{"formula": "tetragonal NaBaAlWO6", "sg": "P42/mmc", "xc": "r2SCAN meta-GGA", "compression modulus [GPa]": 180}